Computed values

Within r²SCAN, rubidium auride (RbAu) [Fm-3m] is found to have an elastic shear modulus of 5 GPa and a Young modulus of 13 GPa.